Calculated properties

## CdSbSe3 in C2/m, nanosheet, layer count 2
PBE0@PBE results
remark: doubtful: the cells may differ in a second way, such as a distortion that only some of them made, so their differences needn't come from the stated change
calculated band gap: 1.50 eV

## (100)-oriented YFe2B2 surface in I4/mmm, 5.4 Å slab
vdW-DF-cx results
net magnetization: 0.51 μB per atom

## NbWMo2S8 in P-6m2
LDA (VWN) results
remark: doubtful: it includes the strain energy of another functional's geometry
alloy formation enthalpy from the P-6m2 parent compounds WMoS4 and NbMoS4: 3.735 meV per atom

## SnPtS2Se2 in P3m1, neutral sulfur vacancy (next to 3 Pt), 24-atom cell, μi = μi(pure element)
PET-OMat-S+D3(BJ) (machine-learned potential) results
defect formation energy: 2.27 eV

## Bi3SbS2Te3Se in Cm
r²SCAN+D3(BJ) results
ΔHf: -0.31 eV/atom

## (010)-oriented BaSeO3 surface in P2_1/m, 8.5 Å slab
PBE results
remark: doubtful: it includes the strain energy of another functional's geometry
surface formation energy: 0.46 J/m2

## TaC, (001) film, about 9 Å thick
r2SCAN results
density of states within about 0.2 eV of the Fermi energy: 0.287 states/eV per atom

## WMoS2Se2 in Cm, nanosheet, layer count 2
PBE+D3(BJ) results
mean nearest-neighbor separation: 2.444 angstrom
distance between the outermost atomic planes: 9.759 angstrom
average spacing between neighboring layers: 6.243 angstrom

## (100)-oriented AlNbO4 surface in Cmmm, 9.5 Å slab
HSE06 results
calculated band gap: 0.66 eV

## (001)-oriented AuBe surface in P2_13, 11.6 Å slab
LDA results
remark: doubtful: it includes the strain energy of another functional's geometry
surface formation energy: 1.47 J/m2

## ordered K0.5Na0.5H in P4/mmm
PBEsol results
calculated band gap: 2.32 eV

## WVO4 in Cmmm
LDA results
ΔHf: -2.56 eV/atom